Computed values

tetragonal Mo6NbTa (space group P4/mmm), biaxial ε_∥ = +2%, (100) plane
functional: HSE06
remark: without LO-TO splitting
highest-frequency Γ mode without LO–TO splitting: 260 1/cm

CaZnP (space group C2/m), +2% uniaxial strain along [010]
functional: PET-MAD-S 1.6+D3(BJ) (machine-learned potential)
remark: without LO-TO splitting
highest-frequency Γ mode without LO–TO splitting: 287 1/cm

orthorhombic PtPdSr2Ge6 (space group Amm2)
functional: PBEsol
remark: without LO-TO splitting
highest-frequency Γ mode without LO–TO splitting: 242 1/cm

NaRbTa2S4 (space group P-3m1)
functional: PET-MAD-S 1.6 (machine-learned potential)
remark: without LO-TO splitting
highest-frequency Γ mode without LO–TO splitting: 357 1/cm

monoclinic strontium superoxide (space group P2/m)
functional: rVV10
remark: without LO-TO splitting
highest-frequency Γ mode without LO–TO splitting: 1286 1/cm

B19 RhMo
functional: BEEF-vdW
remark: without LO-TO splitting
highest-frequency Γ mode without LO–TO splitting: 212 1/cm

ZrNb (space group Fd-3m)
functional: MACE-MPA-0 (machine-learned potential)
remark: without LO-TO splitting
highest-frequency Γ mode without LO–TO splitting: 141 1/cm

tetragonal Ni2YMg2 (space group I4/mmm)
functional: LDA
remark: without LO-TO splitting
highest-frequency Γ mode without LO–TO splitting: 363 1/cm

tetragonal GaAl4As4Bi (space group I-4m2)
functional: PBEsol
remark: without LO-TO splitting
highest-frequency Γ mode without LO–TO splitting: 368 1/cm

SrPd2In5 (space group C2/m), on the lattice of SrCu2In5
functional: MACE-MPA-0 (machine-learned potential)
remark: without LO-TO splitting
highest-frequency Γ mode without LO–TO splitting: 206 1/cm

trigonal Cd2Ca3 (space group P-3m1)
functional: PBEsol
remark: without LO-TO splitting
highest-frequency Γ mode without LO–TO splitting: 179 1/cm

Ta5Cr (space group P-3m1)
functional: PBEsol
remark: without LO-TO splitting
highest-frequency Γ mode without LO–TO splitting: 211 1/cm

orthorhombic tricarbon disulfide (space group Cmce)
functional: optPBE-vdW
remark: without LO-TO splitting
highest-frequency Γ mode without LO–TO splitting: 2138 1/cm

Mg2C3 (space group C2/m)
functional: PET-MAD-S 1.6 (machine-learned potential)
remark: without LO-TO splitting
highest-frequency Γ mode without LO–TO splitting: 1749 1/cm

hexagonal SbSeCl (space group P63mc)
functional: r²SCAN+D3(BJ)
remark: without LO-TO splitting
highest-frequency Γ mode without LO–TO splitting: 243 1/cm

rhombohedral HgGeSb2 (space group R-3m)
functional: r2SCAN
remark: without LO-TO splitting
highest-frequency Γ mode without LO–TO splitting: 135 1/cm